r2SCAN+rVV10 run on monoclinic C5H5AgO4 (space group C2/c, #15) finished: effective mass of electrons = 2.80 mₑ
r2SCAN+U run on monoclinic Co2Ca3Si4O14 (space group C2/c, #15) finished: effective mass of electrons = 4.70 mₑ
r2SCAN+U run on Sr4MoO6 (space group C2/c) finished: effective mass of electrons = 18.00 mₑ
r2SCAN meta-GGA run on tetragonal MnMg2CaSe4 (space group I4/mmm, #139) finished: effective mass of electrons = 0.31 mₑ